crystal	space group	system	method	cell length a [angstrom]	lattice constant c [angstrom]	density [g/cm^3]	mean nearest-neighbor separation [angstrom]	shortest bond length from Co to its first coordination sphere [angstrom]	longest Co–neighbour distance in the first coordination sphere [angstrom]
tetragonal LiScCoH₅	P4/nmm, tetragonal	+1.5% (001) biaxial strain	DFT-PBE	4.579	6.539	2.807	1.730	1.555	1.578